{"formula": "TiTaAl2", "sg": "Pmmm", "case": "neutral Ti vacancy, 32-atom cell", "xc": "DFT (PBE)", "DOS near EF (about ±0.4 eV) [states/eV per atom]": 0.652}
{"formula": "MnCoGe2", "sg": "P6/mmm", "xc": "RPBE", "DOS near EF (about ±0.4 eV) [states/eV per atom]": 0.633, "spin polarization around the Fermi energy [%]": 7.36, "maximum atom-resolved spin moment [μB]": 1.886}
{"formula": "HfTa4C5", "sg": "R-3m", "case": "O substituting for C (site 1 of 3), 1 in 20", "xc": "DFT (PBE)", "DOS near EF (about ±0.4 eV) [states/eV per atom]": 0.280}
{"formula": "PSnSr", "sg": "P4/nmm", "case": "neutral phosphorus monovacancy, 24-site supercell", "xc": "SCAN", "DOS near EF (about ±0.4 eV) [states/eV per atom]": 0.243}
{"formula": "GeSi₃W₂", "sg": "Imma", "xc": "DFT (PBE)", "DOS near EF (about ±0.4 eV) [states/eV per atom]": 0.173}
{"formula": "Be₄GaRe", "sg": "F-43m", "xc": "DFT (PBE)", "DOS near EF (about ±0.4 eV) [states/eV per atom]": 0.485}
{"formula": "AsPtSr", "sg": "P6₃/mmc", "xc": "r2SCAN meta-GGA", "DOS near EF (about ±0.4 eV) [states/eV per atom]": 0.502}
{"formula": "VW", "sg": "Pm-3m", "xc": "WC", "DOS near EF (about ±0.4 eV) [states/eV per atom]": 0.766, "free-carrier plasma energy averaged over all directions [eV]": 7.892, "ρ0λ averaged over transport directions [10⁻¹⁶ Ω m²]": 5.888}
{"formula": "S₃Sn₂Te", "sg": "P3m1", "xc": "DFT-LDA", "remark": "doubtful", "DOS near EF (about ±0.4 eV) [states/eV per atom]": 0.248}
{"formula": "CHf₅N₄", "sg": "R-3m", "xc": "DFT-LDA", "remark": "doubtful", "DOS near EF (about ±0.4 eV) [states/eV per atom]": 0.255}
{"formula": "Ge₃Si₂Sn", "sg": "P3m1", "case": "bismuth substitutional on tin, sublattice concentration 1/4", "xc": "DFT-LDA", "DOS near EF (about ±0.4 eV) [states/eV per atom]": 0.171}
{"formula": "Co₄CrTi", "sg": "F-43m", "case": "neutral cobalt-on-titanium antisite, 24-site supercell", "xc": "DFT-LDA", "DOS near EF (about ±0.4 eV) [states/eV per atom]": 1.800, "spin polarization around the Fermi energy [%]": -3.44, "cell spin magnetic moment [μB]": 23.68, "maximum atom-resolved spin moment [μB]": 2.105}
{"formula": "Be₃Cu", "sg": "C2/m", "xc": "DFT (PBEsol)", "DOS near EF (about ±0.4 eV) [states/eV per atom]": 0.143}
{"formula": "GeOsV₆", "sg": "Pm-3", "xc": "DFT (PBE)", "DOS near EF (about ±0.4 eV) [states/eV per atom]": 0.909}
{"formula": "TaNb2Ge6", "sg": "C222", "xc": "r2SCAN+rVV10", "DOS near EF (about ±0.4 eV) [states/eV per atom]": 0.326}
{"formula": "Ir₂O₈RuW", "sg": "Cmmm", "case": "neutral iridium monovacancy, 24-site supercell", "xc": "DFT (PBE)", "DOS near EF (about ±0.4 eV) [states/eV per atom]": 0.388}